{"formula": "BeB2Se4", "sg": "P4_2/m", "xc": "HSE06", "computed E_gap [eV]": 3.1}
{"formula": "Li2Mg4Hf9N14", "sg": "P-3m1", "xc": "r2SCAN+rVV10", "E_f [eV per atom]": -1.7}
{"formula": "KAlSn", "sg": "Pnma", "xc": "r2SCAN", "net spin moment [μ_B/atom]": 0.0}
{"formula": "CaNiCu4", "sg": "P-6m2", "xc": "r2SCAN", "line resistivity at 8 nm linewidth and 300 K (square cross-section, r2SCAN) [μΩ cm]": 19.0}